Calculated properties

crystal	space group	method	result
Y8O10(O2)F2	Cm	HSE06	computed direct gap E_g^dir 6.02 eV
Zr2FeCo5B2	P4/mbm, #127	r2SCAN	largest site-resolved magnetic moment 3.14 Bohr magnetons; J_s 0.72 T; spin polarization ratio at the Fermi energy (absolute value) 71 %; E(lowest non-FM order) − E(FM) 27 meV per magnetic atom
Cs3VMo2(SO4)6	C2/m, #12	r2SCAN+U	K_0 33 GPa
AgGa11O17	Cmcm, #63	r2SCAN	rigidity modulus 44 GPa; elastic modulus 119 GPa